{"formula": "CoCuAl6", "sg": "Pmmm", "case": "neutral Co vacancy, 32-atom cell", "xc": "AM05", "density of states within about 0.4 eV of the Fermi level [states/eV per atom]": 0.428}
{"formula": "NaAuI3", "sg": "C2/m", "case": "(100) surface, 11.0 Å film", "xc": "rVV10", "remark": "doubtful: it includes the strain energy of another functional's geometry", "surface energy [J/m²]": 0.2}
{"formula": "Nb3In", "sg": "Pm-3n", "case": "tungsten substitutional on indium, sublattice concentration 1/8", "xc": "r²SCAN", "lattice constant a [Å]": 5.294, "mean distance from the doped site to its 12 nearest neighbours [Å]": 2.904, "change in volume per atom [%]": -0.695}
{"formula": "MoCrAs2P2", "sg": "Cm", "xc": "rMS-RPBEl", "density of states within about 0.4 eV of the Fermi level [states/eV per atom]": 0.347}
{"formula": "Nb4WSi3", "sg": "I4/mcm", "case": "(101) surface, 11.2 Å film", "xc": "r²SCAN+SOC", "density of states within about 0.2 eV of the Fermi level [states/eV per atom]": 0.482}
{"formula": "Sc5SnBi4", "sg": "I4/m", "case": "silver substitutional on bismuth, sublattice concentration 1/12", "xc": "r²SCAN", "density of states within about 0.4 eV of the Fermi level [states/eV per atom]": 0.293}
{"formula": "Ir3RhIn4", "sg": "I4/mmm", "xc": "MACE-MPA-0 (machine-learned potential)", "remark": "without LO-TO splitting", "highest zone-center phonon [cm⁻¹]": 187}
{"formula": "In3Te4", "sg": "R-3m", "case": "antimony substitutional on indium (site 1 of 2), sublattice concentration 1/12", "xc": "r²SCAN", "density of states within about 0.4 eV of the Fermi level [states/eV per atom]": 0.264}
{"formula": "PbGeP2O8", "sg": "C2/c", "case": "silicon substitutional on germanium, sublattice concentration 1/4", "xc": "r²SCAN", "lattice constant a [Å]": 16.50, "lattice constant b [Å]": 5.032, "lattice constant c [Å]": 7.962, "mean distance from the doped site to its 6 nearest neighbours [Å]": 1.775, "change in volume per atom [%]": -0.994}
{"formula": "Fe2Co4SiGe3", "sg": "Pmm2", "xc": "PBEsol", "density [g/cm³]": 8.152, "mean distance to the nearest neighbour [Å]": 2.363, "lattice constant a [Å]": 3.711, "lattice constant b [Å]": 4.905, "lattice constant c [Å]": 6.639, "mean distance from Ge to its 6 nearest neighbours [Å]": 2.415}
{"formula": "MgHf3N", "sg": "Cmcm", "xc": "PET-OMAD-S (machine-learned potential)", "shear modulus (Hill average) [GPa]": 62.78, "Young's modulus (Hill average) [GPa]": 158.7, "Poisson's ratio (Hill average)": 0.264, "longitudinal speed of sound in a polycrystal [km/s]": 4.234, "transverse speed of sound in a polycrystal [km/s]": 2.398, "elastic Debye temperature [K]": 306.1}
{"formula": "δ-Pd2Al3", "case": "(11-20) facet, 8.4 Å thick film", "xc": "optB88-vdW", "remark": "doubtful: the k-mesh, or the interpolation on it, may be too coarse", "density of states within about 0.2 eV of the Fermi level [states/eV per atom]": 0.389}
{"formula": "Mg3RhAg2", "sg": "P4/mmm", "xc": "r²SCAN", "lattice constant a [Å]": 3.166, "lattice constant c [Å]": 10.12, "density [g/cm³]": 6.409, "mean distance to the nearest neighbour [Å]": 2.772, "shortest distance between two atoms [Å]": 2.675}
{"formula": "InSnI3", "sg": "C2/m", "case": "(110) facet, 8.6 Å thick film", "xc": "r²SCAN+rVV10", "remark": "doubtful: it includes the strain energy of another functional's geometry", "surface energy [J/m²]": 0.2}
{"formula": "Pt2CoRu5Al8", "sg": "I4/mmm", "xc": "PET-OMat-S (machine-learned potential)", "bulk modulus [GPa]": 189}
{"formula": "FeAuZn", "sg": "P4/nmm", "case": "(110) facet, 8.3 Å thick film", "xc": "HSE06", "theoretical band gap [eV]": 0.0}
{"formula": "CdVO3", "sg": "Pnma", "xc": "HSE06", "theoretical band gap [eV]": 2.9}
{"formula": "ZrNi2Sn", "sg": "P63/mmc", "case": "(11-20) surface, 10.6 Å film", "xc": "HISS", "remark": "doubtful: it includes the strain energy of another functional's geometry", "surface energy [J/m²]": 2.0}
{"formula": "CeRu4Sn6", "sg": "I-42m", "case": "(001) facet, 9.7 Å thick film", "xc": "N12", "work function [eV]": 4.3}
{"formula": "NaGaSi", "sg": "P-3m1", "case": "Mg substituting for Na, 1 in 18", "xc": "HSE06", "remark": "doubtful: it includes the strain energy of another functional's geometry", "substitution energy [eV]": 0.8}
{"formula": "RaF2", "sg": "Fm-3m", "case": "(311) surface, 9.5 Å film", "xc": "r²SCAN", "surface energy [J/m²]": 0.7}
{"formula": "Cu2ZnAlSe4", "sg": "I-42m", "xc": "HISS", "density of states within about 0.4 eV of the Fermi level [states/eV per atom]": 0.404}
{"formula": "MgNiN", "sg": "P4/mmm", "xc": "sX-LDA", "theoretical band gap [eV]": 0.0}
{"formula": "Mg3Zr4", "sg": "P63/m", "case": "(0001) facet, 7.5 Å thick film", "xc": "r²SCAN", "theoretical band gap [eV]": 0.0}